Calculated properties

## missing O atom with added H near the Al₂O₃-on-In-terminated-InP(001) interface, 0.1 Å into the amorphous Al2O3 from interface 1, the upper cation-terminated (001) face of InP against Al2O3
TASK results
remark: one site in one model; the passivant doesn't stay bonded at the defect; a nearby site is lower; a lower state of another sort isn't counted; includes a wider rearrangement of the stack; the same calculation in HSE06 missed its lab check
+3/+1 CTL relative to the InP VBM: 0.53 eV